Simulation summary

tetragonal Mo3C2 (No. 127) by mBEEF -> mean atomic volume 10.8 Å³/atom
orthorhombic Rb2CdSi (No. 63) by PBEsol -> formation energy from the elements 0.00 eV per atom